Crystal & Space group & System & Functional & Remark & Result \\
\hline
theta-aluminum(III) oxide & - & manganese interstitial defect ($\mathrm{Mn_{i}}$), in the lowest form on its migration path & hybrid DFT (HSE06) & the supercell may bias an open shell's anisotropy; not checked against measurements & lowest eigenvalue of the elastic dipole tensor in charge state +2, with the Fermi level at the VBM (positive for lattice expansion) 6.1 eV; median eigenvalue of P$_{ij}$ for q = +2 and E$_{F}$ = E$_{v}$ (positive = lattice expansion) 21.2 eV; P$_{max}$(q = +2, E$_{F}$ = E$_{VBM}$), largest eigenvalue of the elastic dipole tensor (positive = expansion) 34.2 eV \\
GaN (gallium mononitride) & - & phosphorus interstitial defect ($\mathrm{P_{i}}$), neutral, 1 unpaired electron, 1e20 defects/cm³, averaged over directions & r2SCAN + T-matrix and Boltzmann transport & this method missed its lab check; leaves out scattering by the defect's spin or reorientation & lattice thermal conductivity at 300 K with defect scattering from force-constant changes only (defect mass neglected) 105 W m⁻¹ K⁻¹ \\
amorphous In-Ga-Zn oxide (In:Ga:Zn = 3:1:1) & - & In atom (bonded to 5 O; 3.46 Å from the defect) at interstitial H (charge -1; as H on metal; nearest metals In at 1.8 Å, In at 2.3 Å, In at 2.7 Å, In at 3.0 Å and Ga at 3.2 Å) & DFT (r2SCAN) & not checked against measurements; a learned potential made the glass; usually not the lowest form at this charge; without the cell's charged background, about 0.2 eV higher per unit of positive charge; with the core hole its sign may differ & initial-state ΔBE(In 1s) vs. the In mean in the defect-free film -0.45 eV; change in the atom's initial-state In 1s binding energy on introducing the defect -0.01 eV \\
glassy Na$_{2}$Si$_{2}$O$_{5}$ & - & one He atom, at one cell's lowest site, centred 2.31 Å from the nearest atom of the undisturbed glass, closest contact He to Na 2.35 Å & r2SCAN+rVV10 & not checked against measurements; a learned potential made the glass & solution energy E$_{sol}$ (gas-phase reference, negative = bound) 0.02 eV; zero-point energy correction to the solution energy 0.03 eV \\
amorphous Ga-Zn oxide (Ga:Zn = 1:1) & - & O atom (bonded to 1 Ga and 3 Zn; 3.50 Å from the defect) at interstitial H (charge -1; as a hydroxyl; nearest metals Zn at 2.3 Å, Zn at 2.5 Å, Zn at 2.6 Å, Zn at 2.6 Å and Ga at 2.8 Å) & DFT (r2SCAN) & not checked against measurements; a learned potential made the glass; metals trap two of the electrons; without the cell's charged background, about 0.2 eV higher per unit of positive charge; with the core hole its sign may differ & initial-state ΔBE(O 1s) vs. the O mean in the defect-free film -0.02 eV; change in the atom's initial-state O 1s binding energy on introducing the defect -0.17 eV \\
bare θ-TaN(0001), ending in Ta & - & C atom (in C2H3O; bonded to 3 H and C) of reacted acetic acid (split into C2H3O (on Ta), O (on Ta) and H (on Ta)), coverage 1.12 per nm² & PBEsol ΔSCF on r2SCAN+rVV10 geometries & its lab check passed, but had no case like this; the surface is metastable, as it has a lower form; other products may be lower & C 1s binding energy (referenced to the Fermi level, calibrated to one measured line) 284.75 eV \\
diffusion of the N vacancy along the Σ3 (112)[1-10] symmetric tilt grain boundary in rock-salt TiN & - & - & DFT (r2SCAN) & not checked against measurements & defect segregation energy, E$_{seg}$, from the TiN bulk to the boundary (negative for attraction) -0.43 eV \\
Co5 cluster adsorbed on the clean (-111) surface of monoclinic ZrO$_{2}$ & - & lowest form found, unreacted with the surface & r2SCAN+rVV10 & this method missed its lab check; the reference is hcp Co, though this method puts fcc lower & ΔE per atom relative to bulk metal 1.71 eV \\
the reaction Rh(CH2CHCH2)3* + O* → Rh(CH2CHCH2)2* + CH2CH(CH2)O* on Rh(100) & - & - & harmonic transition-state theory on RPBE//rev-vdW-DF2 & a bond is so stretched that an adsorbate may be little more than its pieces; the barrier may be far too high, as the path may not begin at the reactant's lowest pose; the path may not begin at the reactant's pose; DFT didn't follow the whole path & common logarithm of the rate constant of the forward reaction in s⁻¹ per site, at 200 °C and unit coverages -0.4; common logarithm of the rate constant of the forward reaction in s⁻¹ per site, at 300 °C and unit coverages 1.8; common logarithm of the rate constant of the forward reaction in s⁻¹ per site, at 400 °C and unit coverages 3.3 \\
amorphous ternary oxide containing indium and gallium in a mole ratio of 1 to 1 & - & O atom (of a hydroxyl; neighbours Ga at 1.83 Å (which has 4 O), In at 2.16 Å (6 O), In at 2.26 Å (7 O); H at 1.110 Å; 1.11 Å from the defect) at interstitial H (charge +1; as a hydroxyl; nearest metals Ga at 2.4 Å, Ga at 2.5 Å, In at 2.6 Å, In at 2.6 Å and In at 2.7 Å) & r2SCAN with half a core hole & such values missed their lab check; a learned potential made the glass & O K-edge absorption onset shift relative to the same atom without the defect 0.74 eV; O K-edge absorption centroid shift relative to the same atom without the defect 1.37 eV \\
amorphous In-Ga-Zn-O (In:Ga:Zn = 2:1:3) & - & O atom (of a hydroxyl; neighbours Zn at 1.93 Å (which has 4 O), Zn at 2.08 Å (5 O), Zn at 2.14 Å (5 O); H at 0.976 Å; 0.98 Å from the defect) at interstitial H (charge -1; as a hydroxyl; nearest metals Zn at 2.3 Å, Zn at 2.4 Å, Zn at 2.5 Å, Zn at 2.6 Å and In at 2.8 Å) & LAK on r2SCAN geometries & such values missed their lab check; a learned potential made the glass; metals trap two of the electrons, and in HSE06 such forms are almost never as stable as charge +1; includes a lasting rearrangement of the glass & oxygen-17 quadrupolar coupling C_Q -5.49 MHz; EFG asymmetry parameter η 0.32 \\
cobalt replacing ruthenium at a Σ9 (221)/[1-10] symmetrical tilt grain boundary in RuAl with the CsCl structure & - & 3.75 solute atoms per nm² & LDA + Landauer transport & the same calculation in r2SCAN missed its lab check on pure metals' clean boundaries; the functionals differ widely on the added resistance; what a magnetic solute adds depends strongly on the functional; the functionals differ on the solute's moment; may not be converged & Δγ$_{GB}$ (specific resistance change from the clean GB) 0.13 fΩ m²; AR 0.946 fΩ m²; mean electron reflectivity 56.6 %; Landauer G/A 0.5986 ×10¹⁵ S/m² \\
gas-phase insertion Pt(MeCp)(CH3)3 + SiF2 → Pt(SiF2CH3)(MeCp)(CH3)2 & - & - & transition-state theory with Eckart tunneling on PBE0-D3(BJ)//ωB97X-D3(BJ) & the same calculation in ωB97M-V missed its lab check on rates; a far lower saddle may exist; may be far slower at low pressure & log10 k at 100 °C (high-pressure limit, k in cm³ molecule⁻¹ s⁻¹) -28.7; log10 k at 200 °C (high-pressure limit, k in cm³ molecule⁻¹ s⁻¹) -25.9; log10 k at 300 °C (high-pressure limit, k in cm³ molecule⁻¹ s⁻¹) -24.0; log10 k at 400 °C (high-pressure limit, k in cm³ molecule⁻¹ s⁻¹) -22.6 \\
amorphous Y2Si2O7 & - & reaction Si-O + HF → Si-F + H-O of one molecule with one Si-O bond, at one 1.67 Å bond picked as typical, with the attacked Si bonded to 4 O, and the leaving O to 2 Si at an angle of 123° to the bond & r2SCAN+rVV10 & a learned potential made the glass & calculated Γ-point band gap of the cell before the molecule is introduced 4.90 eV; calculated zone-center band gap of the supercell with the intact molecule next to the reaction site 4.92 eV; calculated E$_{g}$(Γ) of the product cell 4.83 eV \\
polar orthorhombic (Pca21) ZrO$_{2}$ with Si on 3.12% of the cation sites and Sn on 3.12% of the cation sites & - & stress-free, one quasi-random Zr30SiSnO64 cell, single domain, axis 1 the long one and 3 along the polarization as counted from fluorite & DFT (r2SCAN) & not checked against measurements & e$_{33}$ -1.94 C m⁻²; e$_{31}$ -2.58 C m⁻²; e$_{32}$ -2.16 C m⁻²; e$_{15}$ -0.44 C m⁻²; e$_{24}$ 0.85 C m⁻² \\
an S vacancy with added 2 H near the interface of amorphous Al2O3 on monolayer MoS2 & - & 1.5 Å into the monolayer MoS2 from interface 1 & HSE06+D3(BJ) & one site in one model; this method missed its lab check & one third of the trace of the 95Mo hyperfine tensor A, atom with the most spin, charge state 0 28.4 MHz \\
CdTe (cadmium(II) telluride) & - & germanium on the cadmium site ($\mathrm{Ge_{Cd}}$) & r2SCAN+rVV10 with HSE06 band edges & - & ZPL energy for electron capture by the +1 charge state 0.82 eV; reorganization energy for electron capture by the q = +1 defect 0.24 eV; mean phonon energy E$_{ph}$ for capture of an electron by the +1 charge state 16 meV; Huang–Rhys factor (lower bound) for electron capture in the +1 charge state 15.5; classical barrier for nonradiative electron capture in the +1 charge state 0.35 eV; PL band width W(300 K) for electron capture by the +1 state 0.27 eV \\
A-type lanthanum sesquioxide & - & silicon–vacancy defect pair ($\mathrm{Si_{La}}$–$\mathrm{V_{La}}$), charge -1, spin 1/2, about C1 symmetry, nucleus: La with 7 O at 2.37 to 3.04 Å, 3.04 Å from the atom with the most spin & DD-PBE0 on HSE06 geometries & this charge is never the stable one; the isotropic part lacks core polarization & ¹³⁹La Fermi contact hyperfine coupling -0.54 MHz; anisotropic HF constant b of ¹³⁹La (defined by A∥ = a + 2b) 1.65 MHz \\
fluorinated bixbyite In$_{2}$O$_{3}$(111), F areal density 3.4 × 10¹⁴ cm⁻² & - & reaction In* + F* + iPrOH(g) → In(OiPr)* + HF(g) at a top In atom (originally bonded to 3 O and 3 F), 1.78 nm² cell & r2SCAN+rVV10 & not checked against measurements & reaction energy ΔE for taking up the ligand -0.19 eV \\
hydroxylated monoclinic HfO$_{2}$(-111) with 2.3×10¹⁴ cm⁻² terminal and 2.3×10¹⁴ cm⁻² bridging OH groups & - & reaction W(CO)6 → W(CO)5* + CO (neutral ligand's displacement), 1.31 nm² cell & rev-vdW-DF2//r2SCAN+rVV10 & not checked against measurements; the barrier may be largely the molecule's release from another site & apparent activation energy (TS relative to the separated reactants) 0.69 eV; reverse barrier from the adsorbed products 0.73 eV \\
dried a-SiO$_{2}$ with strained, exposed Si atoms and 1.4 free OH groups per nm² & - & surface O atom (bonded to 2 Si, and to Hf of the adsorbate; 0.5 Å below the adsorbate-free surface's top heavy atom) beside intact adsorbed HfCp2Cl2, coverage 0.69 per nm² & HSE06 ΔSCF on r2SCAN+rVV10 geometries & its lab check passed, but had no case like this; one small patch, and a learned potential made the glass; the surface is metastable, as it has a lower form & binding energy E$_{b}$ of the oxygen 1s level with respect to the vacuum level of the surface without adsorbates (calibrated to one measured line) 537.40 eV; O 1s CLS relative to the substrate component -0.76 eV \\
NH$_{2}$/NH-terminated a-Si$_{3}$N$_{4}$ (4.3 NH$_{2}$ nm⁻², 4.3 NH nm⁻²) & - & etch step (*N)2(*NH)SiF + HF(g) + H2O(g) → (*N)(*NH)SiF2 + *NH + H2O(g) (HF breaking the Si-N back bond (to *N), with H2O as the proton's relay), at the Si that starts bonded to F at 1.61, N at 1.70, N at 1.78 and N at 1.82 Å, whose 1.78 Å bond breaks, 1.16 nm² cell & RPBE//r2SCAN+rVV10 & r2SCAN+rVV10 missed its lab check on barriers; a lower path may exist; its edge-sharing tetrahedra may be unusually reactive; one patch of a glass that a learned potential made; one site of one small amorphous model; the surface is metastable, as it has a lower form & activation energy from the adsorbed state 2.07 eV \\
Mo$_{3}$Si(110) surface reaction N(CH$_{3}$)$_{2}$* → CH$_{3}$NCH$_{2}$* + H* (Si-terminated slab, 11.8 at./nm² of preadsorbed Si) & - & 1.35 nm² cell & harmonic transition-state theory on r2SCAN+rVV10//rev-vdW-DF2 & the same calculation in rev-vdW-DF2 missed its lab check on clean surfaces' barriers; the surface itself rearranges; the barrier may be too low, as DFT didn't follow the whole path & log10 of the forward rate constant in s⁻¹ at 200 °C -3.3; log10 of the forward rate constant in s⁻¹ at 300 °C -0.5; log10 of the forward rate constant in s⁻¹ at 400 °C 1.4; log10 of the reverse reaction rate per site in s⁻¹ at unit coverages and 300 °C -1.0 \\
reaction RuO(Cp)* → RuO* + (Cp)* on Ru(10-15) & - & - & harmonic transition-state theory on r2SCAN+rVV10//rev-vdW-DF2 & the same calculation in rev-vdW-DF2 missed its lab check on barriers; an adsorbate's ring lies on the surface, and has nearly left its metal; the barrier may be too low, as DFT didn't follow the whole path & log10 of the forward rate constant in s⁻¹ at 200 °C 9.7; log10 of the forward rate constant in s⁻¹ at 300 °C 10.3; log10 of the forward rate constant in s⁻¹ at 400 °C 10.7 \\
the reaction AlCl* → Al* + Cl* on Al-terminated Ni2Al3(10-11) & - & - & r2SCAN+rVV10//rev-vdW-DF2 & the same calculation in rev-vdW-DF2 missed its lab check; the saddle has no imaginary mode on a rigid slab & intrinsic activation energy of the surface step, from the adsorbed reactant 0.52 eV; transition-state energy relative to the gas-phase reactant -2.08 eV \\
amorphous In-Ga-Zn-O (In:Ga:Zn = 1:2:1) & - & Zn atom (bonded to 5 O; 3.38 Å from the defect) at an O vacancy (charge +2; the missing O was bonded to 1 In, 2 Ga and 1 Zn; nearest metals In at 2.2 Å, Ga at 2.3 Å, Ga at 2.3 Å, Zn at 2.4 Å and Ga at 3.2 Å) & HSE06 on r2SCAN geometries & such values missed their lab check; a learned potential made the glass; includes a lasting rearrangement of the glass & ⁶⁷Zn quadrupole coupling C_Q (eQV_zz/h) -7.8 MHz \\
single Pt adatom at a close-packed step on the Ag(100) surface & - & - & RPBE & the same calculation in r2SCAN+rVV10 missed its lab check on barriers; the adatom is metastable, as it's lower once it enters or rearranges the surface & upper-terrace surface diffusion activation energy, hop mechanism 0.945 eV; E$_{a}$ for hopping along the step foot 0.492 eV; energy barrier for an adatom at the upper step edge to hop down to the lower terrace 1.199 eV; ESB for a descending hop (descent transition state relative to terrace transition state) 0.253 eV; activation energy for step descent via the exchange mechanism, starting at the upper edge 0.310 eV; excess energy of the exchange-descent transition state over the terrace-diffusion transition state -0.636 eV \\
zinc-blende GaP & F-43m & Cr on Ga's site, charge 0, spin 3/2, about C3v symmetry, nucleus: Cr with 4 P at 2.36 to 2.38 Å, part of the defect and with the most spin & DD-PBE0 on HSE06 geometries & not checked against measurements & ⁵³Cr quadrupolar coupling constant C$_{Q}$ 29.6 MHz \\
bixbyite scandium sesquioxide & - & migration of the $\mathrm{Hf_{Sc}}$–$\mathrm{V_{Sc}}$ pair, path: the lowest for long-range travel, charge -2 & hybrid DFT (HSE06) & not checked against measurements & migration barrier E$_{m}$ 3.28 eV; migration volume (positive if pressure raises the barrier) -2.7 Å3; dE_m/dε for in-plane biaxial strain, (001) plane (ε > 0 in tension, min. over orientations) -123 meV/%; maximum ∂E$_{m}$/∂ε$_{biax}$ over orientations, (001) plane, tensile strain positive 160 meV/%; minimum strain derivative of the migration barrier over orientations, uniaxial stress along [110] (tensile strain positive) -95 meV/%; (∂E$_{m}$/∂ε)_max over orientations, uniaxial stress along [110], tension positive 131 meV/% \\
NiAl & Pm-3m & Sb on Ni's site, rich limits set by the pure elements or spontaneous vacancies, ignoring other compounds & DFT (r2SCAN) & not checked against measurements; may not be converged with the cell's size & dissolution energy of Sb from bulk Sb (Ni-rich) 4.28 eV; dissolution energy of Sb from bulk Sb (Al-rich) 3.22 eV \\
C_Si near the interface of SiO$_{2}$ with the polar (0001) and (000-1) faces of 4H-SiC & - & 1.3 Å into the amorphous SiO2 from interface 2, the C face, (000-1), of 4H-SiC against SiO2, at a site bonded to 4 O, Fermi level at the VBM of 4H-SiC, against graphite and Si & DFT (r2SCAN) & one site in one model; involves a charge that breaks a bond of the interface's own; not checked against measurements & formation energy of the -1 charge state 8.46 eV \\
orthorhombic MoN (molybdenum mononitride) & Pnma, #62 & F at a vacancy trap on the Mo sublattice, F next to 2 Mo and 3 N, host N displaced off the lattice sites, including the vacancy's formation, F taken from F2 gas, removed Mo referred to the pure element & RPBE on rescaled r2SCAN geometries & not checked against measurements; the defect's cell may have distorted, which slightly raises its energy & heat of solution without zero-point correction 0.66 eV; energy of solution corrected for zero-point vibrations using r2SCAN frequencies 0.70 eV \\